Calculated properties

Q: What does r2SCAN give for HfTa3C4 in C2/m?
A: The mean distance from the Hf site to its 6 nearest neighbours is 2.278 Å.

Task: estimate the r2SCAN result for MgHfSi2O7 in C2.
Answer: mean distance from the Hf site to its 6 nearest neighbours 2.076 Å

Task: estimate the r2SCAN result for ScHfFeGe2 in C2/m.
Answer: mean distance from the Hf site to its 6 nearest neighbours 2.843 Å

Task: estimate the r2SCAN+rVV10 result for NbHfPt2S8 in C2/m.
Answer: mean distance from the Hf site to its 6 nearest neighbours 2.533 Å

Q: What does r2SCAN+D3(BJ) give for TaTiVHfS8 in P2/m?
A: The mean distance from the Hf site to its 6 nearest neighbours is 2.499 Å.